DFT results

At the r²SCAN with HSE06 band edges level, interstitial Co in GaAl7N8 in Cm (an ordered alloy) (remark: a lower state may be missing) shows a zero-phonon transition energy for hole capture by the q = 0 defect of 3.80 eV, a relaxation energy for hole capture in charge state 0 of 1.16 eV, a ⟨ħω⟩ (h⁺ capture, initial q = 0) of 56 meV, a lower bound on the electron–phonon coupling strength (Huang–Rhys S) for hole capture at defect charge 0 of 20.9, a classical barrier for nonradiative hole capture in charge state 0 of 1.49 eV and a PL band width W(300 K) for hole capture by the 0 state of 0.67 eV. At the r²SCAN with HSE06 band edges level, interstitial Al in silicon (remark: a charge may not be stable; a lower state may be missing) shows a zero-phonon line for electron capture in charge state +2 of 0.90 eV, a Franck-Condon shift d_FC for capture of an electron by a center of charge +2 of 0.02 eV and an emission FWHM at 300 K for electron capture in charge state +2 of 0.08 eV. At the r²SCAN with HSE06 band edges level, a Cu atom occupying a Si lattice site in 4H-silicon carbide (on the 2b site with 4 C neighbours at a mean 1.89 Å) (remark: this method missed its lab check on levels) shows a zero-phonon line for electron capture in charge state 0 of 1.62 eV, a Franck-Condon shift d_FC for capture of an electron by a center of charge 0 of 0.23 eV, a mean phonon energy of the q → q − 1 electron-capture transition with q = 0 of 88 meV, a S (Huang–Rhys, lower bound) for e⁻ capture at q = 0 of 2.7, a classical ΔE_b for nonradiative electron capture at charge 0 of 2.04 eV and an emission FWHM at 300 K for electron capture in charge state 0 of 0.35 eV. At the r²SCAN+rVV10 with HSE06 band edges level, interstitial Cr in molybdenite (molybdenum disulfide) in P63/mmc (remark: a lower state may be missing; a charge may not be stable) shows a zero-phonon line for electron capture in charge state +2 of 1.28 eV, a Franck-Condon shift d_FC for capture of an electron by a center of charge +2 of 0.08 eV and an emission FWHM at 300 K for electron capture in charge state +2 of 0.15 eV. According to HSE06 hybrid DFT, a Co atom occupying a B lattice site in c-boron nitride (remark: this method missed its lab check on levels) has a zero-phonon line for electron capture in charge state 0 of 3.64 eV, a Franck-Condon shift d_FC for capture of an electron by a center of charge 0 of 0.53 eV, a mean phonon energy of the q → q − 1 electron-capture transition with q = 0 of 131 meV, a S (Huang–Rhys, lower bound) for e⁻ capture at q = 0 of 4.1, a classical ΔE_b for nonradiative electron capture at charge 0 of 4.53 eV and a peak emission energy E_em for electron capture at charge 0 (if radiative) of 3.11 eV. According to HSE06 hybrid DFT, a Cu atom occupying an Al lattice site in α-alumina (remark: this method missed its lab check on levels) has a zero-phonon transition energy for hole capture by the q = -2 defect of 5.11 eV, a relaxation energy for hole capture in charge state -2 of 1.62 eV, a ⟨ħω⟩ (h⁺ capture, initial q = -2) of 64 meV, a lower bound on the electron–phonon coupling strength (Huang–Rhys S) for hole capture at defect charge -2 of 25.3, a classical barrier for nonradiative hole capture in charge state -2 of 1.89 eV and a peak emission energy E_em for hole capture at charge -2 (if radiative) of 3.50 eV. At the r²SCAN+rVV10 with HSE06 band edges level, interstitial Zn in gallium antimonide (remark: an unsure finite-size correction; a lower state may be missing) shows a zero-phonon line for electron capture in charge state +2 of 0.68 eV, a Franck-Condon shift d_FC for capture of an electron by a center of charge +2 of 0.62 eV, a mean phonon energy of the q → q − 1 electron-capture transition with q = +2 of 7 meV, a S (Huang–Rhys, lower bound) for e⁻ capture at q = +2 of 88.2 and a classical ΔE_b for nonradiative electron capture at charge +2 of 0.00 eV. At the HSE06 hybrid DFT level, interstitial Ti in HZO in P-1 (an ordered alloy) (remark: a lower state may be missing; this method missed its lab check on levels) shows a zero-phonon line for electron capture in charge state +4 of 3.09 eV, a Franck-Condon shift d_FC for capture of an electron by a center of charge +4 of 1.31 eV, a mean phonon energy of the q → q − 1 electron-capture transition with q = +4 of 70 meV, a S (Huang–Rhys, lower bound) for e⁻ capture at q = +4 of 18.6, a classical ΔE_b for nonradiative electron capture at charge +4 of 0.61 eV and a peak emission energy E_em for electron capture at charge +4 (if radiative) of 1.78 eV. According to DD-RSH-CAM, a B atom occupying an As lattice site in In3AlAs4 in P-43m (an ordered alloy) has a zero-phonon line for electron capture in charge state -1 of 0.65 eV, a Franck-Condon shift d_FC for capture of an electron by a center of charge -1 of 0.22 eV, a mean phonon energy of the q → q − 1 electron-capture transition with q = -1 of 30 meV, a S (Huang–Rhys, lower bound) for e⁻ capture at q = -1 of 7.4, a classical ΔE_b for nonradiative electron capture at charge -1 of 0.21 eV and a peak emission energy E_em for electron capture at charge -1 (if radiative) of 0.43 eV. According to DD-RSH-CAM, interstitial Ru in wurtzite BeO in P63mc (remark: a lower state may be missing; this method missed its lab check on levels) has a zero-phonon transition energy for hole capture by the q = +1 defect of 6.67 eV, a relaxation energy for hole capture in charge state +1 of 1.82 eV, a ⟨ħω⟩ (h⁺ capture, initial q = +1) of 97 meV, a lower bound on the electron–phonon coupling strength (Huang–Rhys S) for hole capture at defect charge +1 of 18.7, a classical barrier for nonradiative hole capture in charge state +1 of 3.23 eV and a peak emission energy E_em for hole capture at charge +1 (if radiative) of 4.85 eV. At the DD-RSH-CAM level, a Ru atom occupying a Pb lattice site in tetragonal lead titanate in P4mm shows a zero-phonon line for electron capture in charge state +1 of 2.03 eV, a Franck-Condon shift d_FC for capture of an electron by a center of charge +1 of 1.02 eV, a mean phonon energy of the q → q − 1 electron-capture transition with q = +1 of 74 meV, a S (Huang–Rhys, lower bound) for e⁻ capture at q = +1 of 13.7, a classical ΔE_b for nonradiative electron capture at charge +1 of 0.25 eV and a peak emission energy E_em for electron capture at charge +1 (if radiative) of 1.01 eV. According to r²SCAN with HSE06 band edges, a Sb atom occupying a Mg lattice site in rutile magnesium fluoride in P42/mnm has a zero-phonon transition energy for hole capture by the q = 0 defect of 6.72 eV, a relaxation energy for hole capture in charge state 0 of 2.01 eV, a ⟨ħω⟩ (h⁺ capture, initial q = 0) of 50 meV, a lower bound on the electron–phonon coupling strength (Huang–Rhys S) for hole capture at defect charge 0 of 39.9, a classical barrier for nonradiative hole capture in charge state 0 of 2.77 eV and a PL band width W(300 K) for hole capture by the 0 state of 0.86 eV. According to DD-RSH-CAM, interstitial P in aluminum nitride (remark: a lower state may be missing; this method missed its lab check on levels) has a zero-phonon line for electron capture in charge state +1 of 3.30 eV, a Franck-Condon shift d_FC for capture of an electron by a center of charge +1 of 3.23 eV, a mean phonon energy of the q → q − 1 electron-capture transition with q = +1 of 39 meV, a S (Huang–Rhys, lower bound) for e⁻ capture at q = +1 of 83.5 and a classical ΔE_b for nonradiative electron capture at charge +1 of 0.00 eV. At the HSE06 hybrid DFT level, a N atom occupying an O lattice site in ferroelectric orthorhombic zirconia (on the 4a site with 3 Zr + 1 O neighbours at a mean 2.23 Å) (remark: a charge may not be stable; not checked against measurements) shows a zero-phonon line for electron capture in charge state 0 of 3.36 eV, a Franck-Condon shift d_FC for capture of an electron by a center of charge 0 of 1.21 eV, a mean phonon energy of the q → q − 1 electron-capture transition with q = 0 of 55 meV, a S (Huang–Rhys, lower bound) for e⁻ capture at q = 0 of 22.0, a classical ΔE_b for nonradiative electron capture at charge 0 of 0.95 eV and a peak emission energy E_em for electron capture at charge 0 (if radiative) of 2.15 eV. According to r²SCAN with HSE06 band edges, Ru on a lattice site in germanium (remark: an unsure finite-size correction; this method missed its lab check on levels) has a zero-phonon transition energy for hole capture by the q = -1 defect of 0.58 eV. According to DD-RSH-CAM, a Pt atom occupying a Mg lattice site in magnesium oxide has a zero-phonon transition energy for hole capture by the q = 0 defect of 4.36 eV, a relaxation energy for hole capture in charge state 0 of 1.78 eV, a ⟨ħω⟩ (h⁺ capture, initial q = 0) of 68 meV, a lower bound on the electron–phonon coupling strength (Huang–Rhys S) for hole capture at defect charge 0 of 26.1, a classical barrier for nonradiative hole capture in charge state 0 of 0.93 eV and a peak emission energy E_em for hole capture at charge 0 (if radiative) of 2.57 eV. At the r²SCAN with HSE06 band edges level, a Zr atom occupying a B lattice site in Al7BN8 in Cm (an ordered alloy) (remark: this method missed its lab check on levels) shows a zero-phonon transition energy for hole capture by the q = 0 defect of 4.24 eV, a relaxation energy for hole capture in charge state 0 of 0.82 eV, a ⟨ħω⟩ (h⁺ capture, initial q = 0) of 80 meV, a lower bound on the electron–phonon coupling strength (Huang–Rhys S) for hole capture at defect charge 0 of 10.3, a classical barrier for nonradiative hole capture in charge state 0 of 3.58 eV and a PL band width W(300 K) for hole capture by the 0 state of 0.63 eV. According to DD-RSH-CAM, interstitial B in C in Fd-3m (remark: a lower state may be missing; the guest may have taken a host atom's site; this method missed its lab check on levels) has a zero-phonon line for electron capture in charge state 0 of 2.83 eV, a Franck-Condon shift d_FC for capture of an electron by a center of charge 0 of 0.30 eV, a mean phonon energy of the q → q − 1 electron-capture transition with q = 0 of 117 meV, a S (Huang–Rhys, lower bound) for e⁻ capture at q = 0 of 2.6, a classical ΔE_b for nonradiative electron capture at charge 0 of 5.29 eV and a peak emission energy E_em for electron capture at charge 0 (if radiative) of 2.53 eV. According to DD-RSH-CAM, interstitial Zn in low quartz (silica) (remark: a lower state may be missing; this method missed its lab check on levels) has a zero-phonon transition energy for hole capture by the q = +1 defect of 6.89 eV, a relaxation energy for hole capture in charge state +1 of 2.14 eV, a ⟨ħω⟩ (h⁺ capture, initial q = +1) of 63 meV, a classical barrier for nonradiative hole capture in charge state +1 of 2.64 eV, a peak emission energy E_em for hole capture at charge +1 (if radiative) of 4.75 eV and a PL band width W(300 K) for hole capture by the +1 state of 0.94 eV. At the r²SCAN with HSE06 band edges level, a Nb atom occupying a Ge lattice site in GeSi3 in P-4m2 (an ordered alloy) (remark: a charge may not be stable; this method missed its lab check on levels) shows a zero-phonon transition energy for hole capture by the q = -1 defect of 0.52 eV, a relaxation energy for hole capture in charge state -1 of 0.05 eV and a PL band width W(300 K) for hole capture by the -1 state of 0.12 eV. At the HSE06 hybrid DFT level, Mg on Al's site in ScAl7N8 in Cm (an ordered alloy, on the 2a site with 4 N neighbours at a mean 1.91 Å) (remark: not checked against measurements) shows a zero-phonon line for electron capture in charge state 0 of 4.59 eV, a Franck-Condon shift d_FC for capture of an electron by a center of charge 0 of 0.72 eV, a mean phonon energy of the q → q − 1 electron-capture transition with q = 0 of 72 meV, a S (Huang–Rhys, lower bound) for e⁻ capture at q = 0 of 9.9, a classical ΔE_b for nonradiative electron capture at charge 0 of 5.21 eV and a peak emission energy E_em for electron capture at charge 0 (if radiative) of 3.87 eV. At the r²SCAN with HSE06 band edges level, P on Si's site in α-Si3N4 in P31c (on the 6c site with 4 N neighbours at a mean 1.73 Å) (remark: this method missed its lab check on levels) shows a zero-phonon transition energy for hole capture by the q = -1 defect of 3.92 eV, a relaxation energy for hole capture in charge state -1 of 2.25 eV, a ⟨ħω⟩ (h⁺ capture, initial q = -1) of 54 meV, a lower bound on the electron–phonon coupling strength (Huang–Rhys S) for hole capture at defect charge -1 of 41.2, a classical barrier for nonradiative hole capture in charge state -1 of 0.31 eV and a PL band width W(300 K) for hole capture by the -1 state of 0.93 eV. At the r²SCAN with HSE06 band edges level, Cu on Ti's site in rutile TiO2 in P42/mnm (remark: this method missed its lab check on levels) shows a zero-phonon line for electron capture in charge state -1 of 2.00 eV, a Franck-Condon shift d_FC for capture of an electron by a center of charge -1 of 0.65 eV, a mean phonon energy of the q → q − 1 electron-capture transition with q = -1 of 79 meV, a S (Huang–Rhys, lower bound) for e⁻ capture at q = -1 of 8.2, a classical ΔE_b for nonradiative electron capture at charge -1 of 0.70 eV and an emission FWHM at 300 K for electron capture in charge state -1 of 0.56 eV. At the DD-RSH-CAM level, a Hf atom occupying an Al lattice site in InAl7N8 in Cm (an ordered alloy, on the 4b site with 4 N neighbours at a mean 1.89 Å) (remark: a lower state may be missing; this method missed its lab check on levels) shows a zero-phonon transition energy for hole capture by the q = 0 defect of 4.91 eV, a relaxation energy for hole capture in charge state 0 of 0.99 eV, a ⟨ħω⟩ (h⁺ capture, initial q = 0) of 68 meV, a lower bound on the electron–phonon coupling strength (Huang–Rhys S) for hole capture at defect charge 0 of 14.5, a classical barrier for nonradiative hole capture in charge state 0 of 3.90 eV and a peak emission energy E_em for hole capture at charge 0 (if radiative) of 3.92 eV. According to r²SCAN with HSE06 band edges, interstitial Ta in zinc-blende cadmium sulfide in F-43m (remark: a lower state may be missing; an unsure finite-size correction; a charge may not be stable) has a zero-phonon line for electron capture in charge state +4 of 1.08 eV and a Franck-Condon shift d_FC for capture of an electron by a center of charge +4 of 0.76 eV. According to r²SCAN with HSE06 band edges + a polaron self-interaction correction, a F atom occupying an O lattice site in ζ-niobium pentoxide (on the 8f site with 2 Nb neighbours at a mean 1.94 Å) (remark: this method missed its lab check on levels) has a zero-phonon transition energy for hole capture by the q = 0 defect of 3.60 eV, a relaxation energy for hole capture in charge state 0 of 0.57 eV, a ⟨ħω⟩ (h⁺ capture, initial q = 0) of 86 meV, a lower bound on the electron–phonon coupling strength (Huang–Rhys S) for hole capture at defect charge 0 of 6.6, a classical barrier for nonradiative hole capture in charge state 0 of 4.02 eV and a PL band width W(300 K) for hole capture by the 0 state of 0.54 eV. At the DD-RSH-CAM level, Li on Ge's site in zinc-blende GeSi in F-43m (remark: not converged with the cell's size; a charge may not be stable) shows a zero-phonon transition energy for hole capture by the q = -2 defect of 0.77 eV, a relaxation energy for hole capture in charge state -2 of 0.10 eV, a ⟨ħω⟩ (h⁺ capture, initial q = -2) of 34 meV, a lower bound on the electron–phonon coupling strength (Huang–Rhys S) for hole capture at defect charge -2 of 3.0, a classical barrier for nonradiative hole capture in charge state -2 of 1.10 eV and a peak emission energy E_em for hole capture at charge -2 (if radiative) of 0.67 eV. At the r²SCAN with HSE06 band edges level, a Fe atom occupying a Sr lattice site in cubic strontium titanate in Pm-3m (remark: this method missed its lab check on levels) shows a zero-phonon line for electron capture in charge state +2 of 2.11 eV, a Franck-Condon shift d_FC for capture of an electron by a center of charge +2 of 1.11 eV, a mean phonon energy of the q → q − 1 electron-capture transition with q = +2 of 71 meV, a S (Huang–Rhys, lower bound) for e⁻ capture at q = +2 of 15.6, a classical ΔE_b for nonradiative electron capture at charge +2 of 0.22 eV and an emission FWHM at 300 K for electron capture in charge state +2 of 0.70 eV. At the DD-RSH-CAM level, interstitial Pd in monoclinic HfO2 in P21/c (remark: a lower state may be missing; this method missed its lab check on levels) shows a zero-phonon transition energy for hole capture by the q = +1 defect of 3.53 eV, a relaxation energy for hole capture in charge state +1 of 1.50 eV, a ⟨ħω⟩ (h⁺ capture, initial q = +1) of 60 meV, a lower bound on the electron–phonon coupling strength (Huang–Rhys S) for hole capture at defect charge +1 of 25.0, a classical barrier for nonradiative hole capture in charge state +1 of 0.69 eV and a peak emission energy E_em for hole capture at charge +1 (if radiative) of 2.03 eV. At the DD-RSH-CAM level, a H atom occupying a N lattice site in YAl3N4 in Cm (an ordered alloy, on the 2a site with 2 Al + 2 Y neighbours at a mean 1.99 Å) shows a zero-phonon transition energy for hole capture by the q = +1 defect of 2.46 eV, a relaxation energy for hole capture in charge state +1 of 1.01 eV, a ⟨ħω⟩ (h⁺ capture, initial q = +1) of 68 meV, a lower bound on the electron–phonon coupling strength (Huang–Rhys S) for hole capture at defect charge +1 of 14.9, a classical barrier for nonradiative hole capture in charge state +1 of 0.52 eV and a peak emission energy E_em for hole capture at charge +1 (if radiative) of 1.45 eV. At the r²SCAN+rVV10 with HSE06 band edges + a polaron self-interaction correction level, a Mg atom occupying a Ge lattice site in cristobalite-like germanium diselenide in I-42d (remark: a charge may not be stable) shows a zero-phonon line for electron capture in charge state -1 of 1.45 eV, a Franck-Condon shift d_FC for capture of an electron by a center of charge -1 of 0.35 eV, a mean phonon energy of the q → q − 1 electron-capture transition with q = -1 of 23 meV, a S (Huang–Rhys, lower bound) for e⁻ capture at q = -1 of 14.9, a classical ΔE_b for nonradiative electron capture at charge -1 of 0.89 eV and an emission FWHM at 300 K for electron capture in charge state -1 of 0.32 eV. At the DD-RSH-CAM level, a Si atom occupying an As lattice site in aluminum arsenide (remark: this method missed its lab check on levels) shows a zero-phonon line for electron capture in charge state 0 of 1.44 eV, a Franck-Condon shift d_FC for capture of an electron by a center of charge 0 of 0.28 eV, a mean phonon energy of the q → q − 1 electron-capture transition with q = 0 of 43 meV, a S (Huang–Rhys, lower bound) for e⁻ capture at q = 0 of 6.6, a classical ΔE_b for nonradiative electron capture at charge 0 of 1.21 eV and a peak emission energy E_em for electron capture at charge 0 (if radiative) of 1.16 eV.